Calculated properties

PET-OMat-S (machine-learned potential) predicts that rhombohedral ZnMn2TiO6 (space group R3, #146) has a V/N of 10.8 A^3/atom. DFT (PBEsol) predicts that tetragonal Ti2MnPd2CoAl2 (space group P-4m2, #115) (remark: doubtful) has a max. atomic spin moment ms of 0.354 μB.